HfTa2Mo2C5 (C2/m) by PBE -> atomic volume 11.2 A^3/atom